Computed values

* Ga₄Ge₃O₁₂ [Pnma, No. 62]: HSE06 least vertical distance from the electrons' band to the next, near its edge, in HSE06, up to 5 eV 0.52 eV
* Ti₄Sr₃BaO₁₂ [I4mm, No. 107]: HSE06 least vertical distance from the electrons' band to the next, near its edge, in HSE06, up to 5 eV 0.23 eV
* Bi₂Ge₂O₇ [C2/m, No. 12]: HSE06 least vertical distance from the electrons' band to the next, near its edge, in HSE06, up to 5 eV 1.55 eV
* BeCd₂Te₃ [Cmc2₁, No. 36], carriers: electrons: HSE06 least vertical distance from the electrons' band to the next, near its edge, in HSE06, up to 5 eV 0.09 eV
* GaScO₃ [C2/m, No. 12]: HSE06 least vertical distance from the electrons' band to the next, near its edge, in HSE06, up to 5 eV 0.68 eV
* BaSi4O9 [P-6c2]: HSE06 least vertical distance from the electrons' band to the next, near its edge, in HSE06, up to 5 eV 1.04 eV
* GaBe₂PN₄ [Pnma, No. 62]: HSE06 least vertical distance from the electrons' band to the next, near its edge, in HSE06, up to 5 eV 0.32 eV
* Al₂Ga₄O₉ [P3̄c1, No. 165]: HSE06 least vertical distance from the electrons' band to the next, near its edge, in HSE06, up to 5 eV 1.17 eV
* ZnSO₄ [Pnma, No. 62]: HSE06 least vertical distance from the electrons' band to the next, near its edge, in HSE06, up to 5 eV 1.91 eV
* BaC₂ [P3₁21, No. 152]: HSE06 least vertical distance from the electrons' band to the next, near its edge, in HSE06, up to 5 eV 0.80 eV
* Sr5(AsO4)3F [P63/m], carriers: electrons: HSE06 least vertical distance from the electrons' band to the next, near its edge, in HSE06, up to 5 eV 1.64 eV
* AlInO₃ [Pna2₁, No. 33]: HSE06 least vertical distance from the electrons' band to the next, near its edge, in HSE06, up to 5 eV 2.05 eV
* apatite-type Ba₅As₃O₁₂F, carriers: electrons: HSE06 least vertical distance from the electrons' band to the next, near its edge, in HSE06, up to 5 eV 1.31 eV
* 3R-ScAgO₂: HSE06 least vertical distance from the electrons' band to the next, near its edge, in HSE06, up to 5 eV 2.40 eV
* HfMgO₃ [R3c, No. 161]: HSE06 least vertical distance from the electrons' band to the next, near its edge, in HSE06, up to 5 eV 0.22 eV
* Li2GdScNb20O32 [P1], carriers: electrons: HSE06 (remark: without spin-orbit coupling) least vertical distance from the electrons' band to the next, near its edge, in HSE06, up to 5 eV 0.07 eV